PbS5 (101) [P2_1/m] was studied in r2SCAN+rVV10, where its E_surf equals 0.2 J/m².
O3-NaCoO2 was studied in r2SCAN+U, where its compression modulus equals 159 GPa.
RuBe3 [Pnma] was studied in r²SCAN, where its enthalpy of formation equals -0.3 eV atom⁻¹.
Hf5Ta7C8 [R3m] was studied in r²SCAN, where its density equals 13.94 g/cm³, its signed distance to the hull of all other phases (positive above) equals 9 meV/atom, its E_coh per atom equals 8.28 eV atom⁻¹ and its density of states at the Fermi level equals 0.14 per eV per atom.
IrZnGa [Fdd2] was studied in r²SCAN, where its modulus of rigidity equals 71 GPa and its Young modulus equals 189 GPa.
Within HSE, CsK2Ag3P2 [R-3m] is found to have a calculated VBM–CBM gap of 1.6 eV.
Within DD-RSH-CAM with spin-orbit coupling, beta-GaS is found to have a calculated difference between the lowest direct and fundamental band gaps (E_dir − Eg) in DD-RSH-CAM of 0.71 eV.
Within r²SCAN, ScZrRu2 [Fm-3m] (spin-orbit: if heavy) is found to have a lowest principal value of ρe-ph at 300 K from r2SCAN with any correction for spin-orbit interaction of 4.33 μΩ cm, a resistivity anisotropy ρ_max/ρ_min (r2SCAN, with any spin-orbit correction) of 1.00, an electrical resistivity due to phonon scattering at 77 K in the Ziman approximation, using r2SCAN with any correction for spin-orbit interaction of 0.60 μΩ cm, a (1/ρ)(dρ/dT) of the phonon-limited resistivity at 300 K in r2SCAN with any SOC correction of 0.370 % per K, a Drude scattering time τ at 300 K of 32.3 fs and a plasma energy ħω_p (r2SCAN) of 5.92 eV.
Within r²SCAN, HgTaO3 [I4_122] is found to have an enthalpy of formation of -2.3 eV atom⁻¹.
cubic Li2S was studied in r²SCAN, where its energy of the next band above the CBM at the same k-point, relative to the CBM equals 3.84 eV, its minimum VB1–VB2 splitting over states near the VBM equals 0.00 eV, its lowest hole effective mass in any crystal direction equals 1.17 m₀, its hole effective mass in the heaviest direction equals 1.17 m₀, its energy separation between the VBM and the opposite-spin valence band edge equals 0.00 eV and its vertical energy spacing from the valence band edge to the next band below equals 0.00 eV.
Ba4ZnMo3O12 [Im-3m] was studied in r²SCAN, where its enthalpy of formation equals -2.6 eV atom⁻¹.
Within r²SCAN, Cr2BeSiB2 [Amm2] is found to have an average volume per atom of 9 Å³ per atom.
Be2PH [R-3m] (element: P) was studied in an NMR calculation (GIPAW in r2SCAN-L, calibrated on measured shifts), where its δ(³¹P) equals -499 ppm.
Sn2TeI2 [R-3m] was studied in r2SCAN+rVV10, where its density equals 5.54 g/cm³, its signed distance to the hull of all other phases (positive above) equals 13 meV/atom and its E_coh per atom equals 2.88 eV atom⁻¹.
Within r2SCAN+rVV10, Cs2Ge2O3 [I2_13] is found to have a compression modulus of 34 GPa.
CsNdS2 [P6_3/mmc] was studied in r2SCAN+rVV10, where its largest eigenvalue of κ_lat (r2SCAN, phonon BTE, T = 300 K) equals 4.05 W m-1 K-1.
Within HSE, pyrochlore In2Ge2O7 is found to have an εs of 21.
Within r²SCAN, Ti3B4N [R-3m] is found to have a density of 4.75 g/cm³, a signed distance to the hull of all other phases (positive above) of 54 meV/atom, an E_coh per atom of 6.70 eV atom⁻¹ and a density of states at the Fermi level of 0.34 per eV per atom.
SnGeO4 [P2_1/c] (temperature: 300) was studied in HSE, where its lattice thermal conductivity along the most conductive direction at 300 K from the Boltzmann transport equation with HSE06 equals 27.15 W m-1 K-1, its average lattice thermal conductivity without isotope scattering at 300 K from the Boltzmann transport equation using HSE06 equals 21.34 W m-1 K-1, its four-phonon scattering fraction for heat-carrying phonons at 300 K (BTE, HSE06) equals 2.9 %, its cutoff MFP giving half of the total lattice thermal conductivity at 300 K by the BTE with the HSE06 hybrid functional equals 62.0 nm, its lattice thermal conductivity κa at 300 K (Boltzmann transport, HSE06 hybrid functional) equals 27.14 W m-1 K-1 and its κL along b at 300 K (BTE, HSE06) equals 17.24 W m-1 K-1.
Within r2SCAN+rVV10, NOF3 [Cc] is found to have an enthalpy of formation of -0.6 eV atom⁻¹.
Within Boltzmann equation in r2SCAN, normal spinel Mg2SnO4 (temperature: 300) is found to have a r²SCAN-calculated mean κph at 300 K of 28.2 W m-1 K-1, a smallest eigenvalue of the κL tensor at 300 K (r2SCAN-BTE) of 28.17 W m-1 K-1, a max/min LTC anisotropy at 300 K (DFT-r2SCAN + BTE) of 1.00, a r2SCAN BTE mode-averaged phonon linewidth normalized by frequency at 300 K of 1.10 % and an off-diagonal fraction κOD/κL at 300 K (BTE, r2SCAN) of 4.00 %.
Within r²SCAN, HgZn2Te3 (100) [Imm2] is found to have an E_surf of 0.2 J/m².
Ge2ON2 [P-62m] was studied in HSE, where its calculated smallest valence-to-conduction band separation at the same k-point equals 4.41 eV.
Within r²SCAN, SiC2 (100) [P4_32_12] (remark: may be polar) is found to have an E_surf of 1.0 J/m².